Calculated properties

compound & symmetry & system & experimental value & theory & remark & result \\
\hline
(110) NiPS surface & Pca21, No. 29 & 7.7 Å film & - & optB86b-vdW & - & work function Φ 5.30 eV \\
(100) BaTeSe surface & Imm2, No. 44 & 8.7 Å film & - & r2SCAN meta-GGA & - & average nearest-neighbor distance 2.939 Å; geometric slab thickness excluding atomic radii 8.504 Å; shortest nearest-neighbor distance 2.551 Å \\
SbAt3 & R-3, No. 148 & - & - & DFT-LDA & - & harmonic mean of the directional hole effective masses 0.536 mₑ \\
Ba2AuO2I & R-3m, No. 166 & - & - & BEEF-vdW & - & lowest optical phonon frequency at Γ (imaginary shown as negative) 40.00 cm⁻¹ \\
(100) HfSe surface & I41md, No. 109 & 10.6 Å film & - & DFT (PBEsol) & - & ionisation energy 3.92 eV \\
Mg6ZnGa & P4/mmm, No. 123 & - & - & DFT (PBEsol) & - & mean density of states in a window of roughly ±0.4 eV centred on EF 0.381 states/eV per atom \\
Ta3TiC2Sn2 & P3m1 & - & - & DFT-LDA & - & mean density of states in a window of roughly ±0.4 eV centred on EF 0.487 states/eV per atom \\
Y4Ni3RuGa & Cm & - & - & r2SCAN meta-GGA & - & formation energy per atom -0.48 eV atom⁻¹ \\
(100) Pt3Ni surface & I4/mmm, No. 139 & 5.7 Å film & - & DFT (PBEsol) & - & work function Φ 5.59 eV \\
Zr4N & Pm-3m & S substituting for N, 1 in 8 & - & DFT (PBEsol) & - & mean density of states in a window of roughly ±0.4 eV centred on EF 0.826 states/eV per atom \\
KCoCl3 & - & (10-10) thin film, about 12 Å thick (on the ordered crystal's own axes), with Rb for the outermost K & - & DFT (PBEsol) & - & mean density of states in a window of roughly ±0.2 eV centred on EF 0.854 states/eV per atom; spin polarisation in the vicinity of the Fermi level -94.41 %; largest on-site spin moment 2.450 μ_B \\
Sn5Te6 & C2/m & - & - & rev-vdW-DF2 & - & mean density of states in a window of roughly ±0.4 eV centred on EF 0.521 states/eV per atom \\
(010) CoFe2Se4 surface & C2/m, No. 12 & 3.5 Å film & - & DFT (PBEsol) & doubtful & average nearest-neighbor distance 2.271 Å; geometric slab thickness excluding atomic radii 2.448 Å; shortest nearest-neighbor distance 2.268 Å \\
BaSiP2O8 & C2/m, No. 12 & Ge on the Si site, 1 in 4 & - & DFT (PBEsol) & - & ΔE_sub 3.25 eV \\
SrLaPSe & R3m & neutral Se-on-P antisite, 28-atom cell, from the pure elements & - & WC & doubtful: it includes the strain energy of another functional's geometry & E_form -1.54 eV \\
Fe13Ga3 & Amm2, No. 38 & - & - & r2SCAN meta-GGA & - & formation energy per atom -0.09 eV atom⁻¹ \\
Hf4InGaN2 & P-6m2 & - & - & r2SCAN meta-GGA & - & a-axis lattice constant 3.217 Å; c lattice constant 14.33 Å \\
Ti8Al & I4/mmm, No. 139 & Hf on the Ti site (next to 2 Al and 10 Ti), 1 in 24 & - & SOGGA & doubtful: it includes the strain energy of another functional's geometry & ΔE_sub 0.17 eV \\
Au8Ag3Ga2 & Cmmm, No. 65 & neutral Ag-on-Au antisite defect (9-fold site), 26-atom cell & - & SG4 & - & mean density of states in a window of roughly ±0.4 eV centred on EF 0.309 states/eV per atom \\
Ba6Ru2N6O & R-3 & - & - & SevenNet-0 (machine-learned potential) & - & C44 6.22 GPa; highest zone-center phonon frequency of the computed cell 665.3 cm⁻¹; Poisson's ratio from the Hill-averaged bulk and shear moduli 0.349; longitudinal wave velocity of the polycrystalline aggregate 2.982 km s⁻¹; polycrystalline shear wave velocity 1.435 km s⁻¹; Debye temperature ΘD from the average sound velocity 170.5 K \\
(11-20) rhombohedral NiS surface & - & 9.4 Å film & - & r2SCAN meta-GGA & - & average nearest-neighbor distance 2.194 Å; geometric slab thickness excluding atomic radii 8.194 Å; shortest nearest-neighbor distance 2.163 Å \\
Cs2As3 & Fmmm, No. 69 & Sn on the As site (site 2 of 2), 1 in 18 & - & SevenNet-l3i5 (machine-learned potential) & - & ΔE_sub 0.50 eV \\
Ag3AuSe2 & I4132 & Bi substituting for Se, 6.25% Bi & - & SG4 & - & theoretical E_gap (HOMO-LUMO) 0.000 eV \\
Mn & P63/mmc, No. 194 & - & - & WC & - & mean density of states in a window of roughly ±0.4 eV centred on EF 1.371 states/eV per atom \\
Ag2Cr3TaS8 & P2/m & neutral S vacancy (next to 2 Ag and 3 Cr), 28-atom cell, from the pure elements & - & SOGGA & not the ground state; doubtful: it includes the strain energy of another functional's geometry & E_form 2.14 eV \\
(010) Ga5AlN3Sb3 surface & Cm, No. 8 & 16.7 Å film & - & r2SCAN+D3(BJ)+SOC & doubtful: it includes the strain energy of another functional's geometry & surface energy γ 0.47 J m-2 \\
(10-11) Cu7Al6 surface & R-3m, No. 166 & 4.1 Å film & - & EAM (force field) & - & surface energy γ 1.39 J m-2 \\
(001) La2Se3 surface & P21/m, No. 11 & 8.4 Å film & bulk La2Se3 (I-43d): band gap = 2.3 eV & HSE06 hybrid DFT & - & theoretical smallest valence-to-conduction band gap at the same k-point 1.790 eV \\
(100) K5H4F surface & Immm, No. 71 & 5.9 Å film & - & DFT-LDA & - & theoretical smallest valence-to-conduction band gap at the same k-point 2.415 eV \\
Ag2CuAl4 & Imm2, No. 44 & - & - & EAM (force field) & - & cell volume per atom 16.1 Å3/atom \\
Rh4Ge3Si & Pm, No. 6 & Al on the Ge site (site 3 of 3), 1 in 12 & - & HSE06 hybrid DFT & - & mean density of states in a window of roughly ±0.4 eV centred on EF 0.271 states/eV per atom \\
Mn3Fe3PtNi & P4mm & neutral Fe-on-Ni antisite, 32-atom cell, from the pure elements & - & r2SCAN meta-GGA & doubtful: the cell may not be fully relaxed & E_form 0.73 eV \\